First-principles data

Ni impurity at the bcc W Σ7 (321)[-111] symmetric tilt GB, W substitutional site, 0.7 Å off the boundary plane, 1 solute/0.94 nm²
functional: r2SCAN
remark: this method missed its lab check
impurity segregation energy with respect to the substitutional position in bulk W (negative = attractive): -0.53 eV